{"formula": "YSc3Zr2", "sg": "Cmcm", "xc": "DFT-r2SCAN", "mean Bader charge (Sc) [e]": 0.64, "mean Bader charge (Zr) [e]": -1.11}
{"formula": "C18H15Br2Sb", "sg": "Fdd2", "xc": "r2SCAN+rVV10", "mean Bader charge (C) [e]": -0.09, "mean Bader charge (Sb) [e]": 1.79, "mean Bader charge (H) [e]": 0.06, "mean Bader charge (Br) [e]": -0.58}
{"formula": "Nb2PtTe6", "sg": "C2/m", "xc": "r2SCAN+rVV10", "mean Bader charge (Pt) [e]": -0.46, "mean Bader charge (Nb) [e]": 1.26, "mean Bader charge (Te) [e]": -0.34}
{"formula": "CaInP", "sg": "Pnma", "xc": "r2SCAN+rVV10", "mean Bader charge (Ca) [e]": 1.41, "mean Bader charge (In) [e]": 0.10, "mean Bader charge (P) [e]": -1.51}
{"formula": "RaPb2Br6", "sg": "P-31m", "xc": "r2SCAN+rVV10", "mean Bader charge (Ra) [e]": 1.63, "mean Bader charge (Pb) [e]": 1.22, "mean Bader charge (Br) [e]": -0.68}
{"formula": "calcite (CaCO3)", "xc": "DFT-r2SCAN", "mean Bader charge (Ca) [e]": 1.67, "mean Bader charge (C) [e]": 2.37, "mean Bader charge (O) [e]": -1.35}
{"formula": "C5H5ClN2", "sg": "P21/c", "xc": "r2SCAN+rVV10", "mean Bader charge (C) [e]": 0.34, "mean Bader charge (H) [e]": 0.24, "mean Bader charge (N) [e]": -1.31, "mean Bader charge (Cl) [e]": -0.25}
{"formula": "Cs2CuF4", "sg": "Cmce", "xc": "r2SCAN+U", "mean Bader charge (Cs) [e]": 0.91, "mean Bader charge (Cu) [e]": 1.38, "mean Bader charge (F) [e]": -0.80}
{"formula": "Na2CaCuBr5", "sg": "Cmc21", "xc": "r2SCAN+rVV10", "mean Bader charge (Na) [e]": 0.89, "mean Bader charge (Ca) [e]": 1.54, "mean Bader charge (Cu) [e]": 0.49, "mean Bader charge (Br) [e]": -0.76}
{"formula": "CsHg2", "sg": "Imma", "xc": "DFT-r2SCAN", "mean Bader charge (Cs) [e]": 0.71, "mean Bader charge (Hg) [e]": -0.35}
{"formula": "Nb12IrPt3", "sg": "Pmmm", "xc": "DFT-r2SCAN", "mean Bader charge (Nb) [e]": 0.72, "mean Bader charge (Ir) [e]": -2.25, "mean Bader charge (Pt) [e]": -2.13}
{"formula": "Fr2AmBr4", "sg": "I4/mmm", "xc": "r2SCAN+rVV10", "mean Bader charge (Fr) [e]": 0.87, "mean Bader charge (Am) [e]": 1.46, "mean Bader charge (Br) [e]": -0.80}